Calculated properties

Au5Ag6Cu (space group Immm); vdW-DF2 (remark: doubtful: it includes the strain energy of another functional's geometry); formation energy: 0.09 eV per atom
tetragonal Mn₂Ga₃ (space group P4/m); PBEsol; volume: 13.2 Å³ per atom
hexagonal TiCu₃ (space group P6₃/mmc); PBEsol; formation energy: -0.03 eV per atom
MgLaPdSi2 (space group I-4m2), (100) surface, 10.4 Å film; PBEsol; surface energy: 1.50 J/m²
Ti3In2Se6 (space group C2/m), (010) surface, 16.0 Å film; PBEsol; calculated band gap: 0.00 eV
trigonal Hf₃AuCu₂Zn₃ (space group P31m); r²SCAN; density of states within about 0.4 eV of the Fermi level: 0.534 states/eV per atom
cubic Ti₃Ga (space group Pm3̄n), Al atom occupying a Ga lattice site (AlGa), 1/8 substitution; HSE06; substitution energy: 0.44 eV
tetragonal CoCu₃Al₄ (110) (space group P4/mmm), 6.2-Å-thick slab; PBEsol+DMFT; largest lasting moment of a d shell in the paramagnet: 0.476 μB; largest instantaneous moment of a d shell: 1.391 μB; mass enhancement of the quasiparticles: 1.550